Formula & Space group & Case & Method & Remark & Result & experimental value \\
\hline
SrMnF5 & P212121 & - & r²SCAN & - & maximum spin magnetic moment on a single atom 3.750 Bohr magnetons & - \\
cubic perovskite rubidium trifluoromanganate & Pm$\bar{3}$m, cubic & uniaxially strained by +1% along [110] & r²SCAN & - & maximum spin magnetic moment on a single atom 4.548 Bohr magnetons & - \\
layered perovskite dipotassium nickel tetrafluoride & - & - & LDA & - & maximum spin magnetic moment on a single atom 1.453 Bohr magnetons & ordered moment 2 μB (K2NiF4 type, for Ni) \\
Ba1 Ni8 P4 & I4/m, tetragonal & - & GGA-PBE & - & maximum spin magnetic moment on a single atom 0.000 Bohr magnetons & - \\
spinel cobalt(II) chromite & - & - & r²SCAN & - & maximum spin magnetic moment on a single atom 2.880 Bohr magnetons & - \\
CdBeTiPb2 & P4/nmm & - & LDA (VWN) & - & maximum spin magnetic moment on a single atom 0.000 Bohr magnetons & - \\
MnBi2S2Te2 & - & sheet & GGA-PBE & - & maximum spin magnetic moment on a single atom 4.255 Bohr magnetons & - \\
Li4Nb3Mn3Te2O16 & Cm & +2.4% uniaxial strain along [010], other dimensions held & r²SCAN & not the ground state & maximum spin magnetic moment on a single atom 4.109 Bohr magnetons; ΔE vs. the undeformed cell 4.242 meV per atom; σ$_{uniaxial}$ (tensile > 0) 4.372 GPa & - \\
InCr2FeO4Cl4 & - & sheet & r²SCAN+rVV10 & not the ground state & maximum spin magnetic moment on a single atom 3.887 Bohr magnetons & - \\
Cr1 K8 O6 & P6$_{3}$cm, hexagonal & - & r²SCAN & - & maximum spin magnetic moment on a single atom 1.860 Bohr magnetons & - \\
Ba2 Mo1 O6 Zr1 & Fm$\bar{3}$m, cubic & uniaxially strained by -3.6% along [111] & LDA & doubtful & maximum spin magnetic moment on a single atom 0.001 Bohr magnetons & - \\
Al2 Nb1 Ni9 & P4/mmm, tetragonal & - & GGA-PBE & - & maximum spin magnetic moment on a single atom 0.050 Bohr magnetons & - \\
manganous chloride & C2/m, monoclinic & under biaxial strain of +1.2% in the (001) plane & LDA & - & maximum spin magnetic moment on a single atom 4.268 Bohr magnetons; ΔE vs. the undeformed cell 1.476 meV per atom; average in-plane stress (tensile positive) 0.945 GPa & - \\
Li3YV4O12 & P1 & - & PBE+U & - & maximum spin magnetic moment on a single atom 0.990 Bohr magnetons & - \\
Ta3VS7Se & P3m1 & - & HSE & - & maximum spin magnetic moment on a single atom 1.094 Bohr magnetons & - \\
Al1 F1 Mn2 O3 & Pnma, orthorhombic & - & PBE+U & - & maximum spin magnetic moment on a single atom 4.650 Bohr magnetons & - \\